| crystal | space group | system | theory | remark | result |
|---|---|---|---|---|---|
| corundum (aluminium oxide) | - | C_Al defect, charge 0, spin 1/2, about C3 symmetry, nucleus: Al with 6 O at 1.76 to 2.19 Å, 2.95 Å from the atom with the most spin, mean of 3 alike | r²SCAN on HSE06 geometries | the isotropic part lacks core polarization | isotropic component of the aluminum-27 hyperfine interaction 8.95 MHz; ²⁷Al dipolar hyperfine coupling b (A_∥ = a_iso + 2b) 1.22 MHz |
| an O vacancy with added 2 H near the interface of amorphous SiO2 on amorphous InGaZnO4 (model 2) | - | 0.5 Å into the amorphous SiO2 from interface 2 | HISS | one site in one model; includes a wider rearrangement of the stack; the passivant doesn't stay bonded at the defect; not checked against measurements | passivation energy with respect to molecular H₂ for E_F at midgap of amorphous InGaZnO₄ (exothermic < 0) -2.97 eV |
| a-InGaZnO₄ | - | O atom (bonded to 2 In and 1 Ga; 3.85 Å from the defect) at interstitial H (charge -1; as a hydroxyl; nearest metals Ga at 2.5 Å, Ga at 2.7 Å, In at 2.8 Å, Ga at 3.2 Å and Zn at 3.2 Å) | HSE06 on r²SCAN geometries | such values missed their lab check; a learned potential made the glass; it may ionize in a larger cell; metals trap two of the electrons, and in HSE06 such forms are almost never as stable as charge +1; includes a lasting rearrangement of the glass | ¹⁷O quadrupolar coupling constant C_Q 4.58 MHz |
| β-Si3N4(0001) with 6.0 NH2 and 6.0 NH per nm² | - | band of the antisymmetric N-H stretch of NH2 bonded to Si (one mode per cell) at the reacting site after the step N-H* + MoF6 → N-MoF5* + HF, 1.5 nm² cell | PBEsol | such values missed their lab check in r2SCAN+rVV10; the product may have lower forms | harmonic frequency 3503 1/cm |
| the aqueous cleavage of the Si-As bond of SiH2(OH)-AsH2 (a cluster model of arsenic-doped silicon) by F⁻ | - | 3 further explicit waters, etchant at 1 mol/L, associative path | ωB97M-V/SMD//B3LYP-D4 | this method missed its lab check | electronic energy of the product complex relative to the isolated reactants -88.8 kJ mol⁻¹ |
| thermal ALD of CoAl on Al/Co-terminated CoAl(110) from Co(iPr-amd)2, then AlH3(N(CH3)3) | - | doses: 10 Pa for 2 s then 100 Pa for 10 s, with 5 s purges, iPr-amd: N,N'-diisopropylacetamidinate | a mean-field microkinetic model on rev-vdW-DF2 (worse than guessing on published processes) | this model missed its lab check; the precursor already loosens a ligand as it lands; the model has no sink for the precursor's carbon, so any that stays limits growth; the cycles deposit an excess of the co-reactant's metal, with solid C favoured; the co-reactant alone keeps depositing its own metal | net Al GPC at 400 °C 1.1e+07 atoms/nm²; net Co GPC at 400 °C 0.026 atoms/nm² |
| an extra Na atom in amorphous Si2N2O | - | charge +1, mean over cells | DD-PBE0 on r²SCAN geometries | not checked against measurements; a learned potential made the glass; the guest binds to a flaw of the glass in some cells | energy barrier to migrate 10 Å from the most stable site 2.42 eV |
| carbon | Fd3̄m | nearest-neighbor O_C–V_C pair, charge 0, spin 1, about C3v symmetry, nucleus: O with 3 C at 1.53 Å, part of the defect, 2.73 Å from the atom with the most spin | DD-PBE0 on HSE06 geometries | - | a_iso(¹⁷O) 16.0 MHz; ¹⁷O anisotropic HFCC A_aniso (A∥ = A_iso + 2A_aniso) -0.38 MHz; ¹⁷O quadrupolar coupling constant C_Q 13.2 MHz; N↑ − N↓ in the atom's Voronoi cell 0.011 electrons |